Simulation summary

According to PET-OMat-S (machine-learned potential), HfAu6Ga (P4/mmm) (remark: doubtful: it relaxed to a cell whose proportions differ from the given one's by over 8%; without LO-TO splitting) has a highest phonon wavenumber at q = 0 (without LO–TO splitting) of 130 1/cm. At the DFT (LDA) level, RuCu7 (P4/mmm) shows a mean atomic volume of 11.3 Å^3/atom. According to r2SCAN0, YAgSe2 (C2/m) has a computed electronic band gap of 3.60 eV. According to DFT (PBEsol), Cs2Na2ZrS3Se (P1) has an arithmetic mean of the Voigt and Reuss shear moduli of 4.62 GPa, an E_Hill of 12.31 GPa, a Hill-averaged Poisson ratio of 0.332, a longitudinal wave velocity of the polycrystalline aggregate of 2.516 km s⁻¹ and a transverse wave speed cT in a polycrystalline solid of 1.261 km s⁻¹. According to HSE12s, RhCu5 (Cmmm) (strained +3.6% in shear between [100] and [001]) has a density of states within about 0.2 eV of the Fermi energy of 0.252 states/eV per atom, a total energy per atom referenced to zero strain of 2.942 meV per atom and a shear stress of 2.161 GPa. At the DFT (LDA) level, Y2S2Te (P-3m1) shows a mean atomic volume of 25.0 Å^3/atom. According to DFT (r2SCAN), NiAuAl2 (P3m1) has a heat of formation of -0.13 eV atom⁻¹. At the DFT (PBEsol) level, Ga4NAs2Bi (I-42m) (remark: without LO-TO splitting) shows a highest phonon wavenumber at q = 0 (without LO–TO splitting) of 519 1/cm.